Calculated properties

Q: What does ωB97M-V//r2SCAN+rVV10 give for the etch step (*O)SiF3 + CF3(g) → *OCF3 + SiF3(g) (CF3• breaking the last Si-O back bond, from the O side; once the site has reacted with 1 HF) on F-covered amorphous SiO2 (4.1 F atoms/nm²) (initial first coordination shell of one Si: F at 1.56, 1.56, 1.57 Å and O at 1.60 Å, in-plane cell area 1.45 nm²) (remark: not checked against measurements; one patch of a glass that a learned potential made; one site of one small amorphous model; the surface is metastable, as it has a lower form)?
A: The adsorption energy E_ads prior to reaction, with negative values for exothermic adsorption is -0.18 eV, the energy change of reaction, separated reactants to products after desorption is 1.45 eV and the reaction energy to the adsorbed products, referenced to the separated reactants, excluding desorption is 1.66 eV.

Task: estimate the HSE06-D3(BJ)//r2SCAN+rVV10 with a CCSD(T) cluster correction result for the etch step (*Si)SiBr3 + Br(g) → *Si• + SiBr4(g) (Br• breaking the last Si-Si back bond; once the site has reacted with 2 HBr) on silicon (100)-(2×1) with a single hydrogen on each dimer atom (1.18 nm² slab cell) (remark: not checked against measurements; without the halogen atom's spin-orbit coupling).
Answer: adsorption energy E_ads prior to reaction, with negative values for exothermic adsorption -0.24 eV

Q: What does r2SCAN+rVV10 give for the etch step (*Ge)Ge(OH)3 + H2O(g) → *GeH + Ge(OH)4(g) (H2O breaking the last Ge-Ge back bond; once the site has reacted with 2 H2O) on germanium (100) surface in the 2×1 reconstruction with one hydrogen atom at each end of every dimer (A_cell = 1.28 nm²) (remark: not checked against measurements)?
A: The adsorption energy ΔE_ads of the unreacted species (more negative = more strongly bound) is -0.50 eV.

Task: estimate the RPBE//r2SCAN+rVV10 result for the etch step (*N)2SiF2 + CHF3(g) → (*N)SiF3 + *N(CHF2) (CHF3 breaking the Si-N back bond; once the site has reacted with 1 HF; the site also has a dative bond to *NH2) on (0001)-oriented β-Si3N4 capped with F and NH at respective areal densities of 6.0 and 6.0 per nm² (A_cell = 1.50 nm²) (remark: not checked against measurements).
Answer: adsorption energy ΔE_ads of the unreacted species (more negative = more strongly bound) 0.12 eV and energy of reaction (infinitely separated reactants to product) 1.63 eV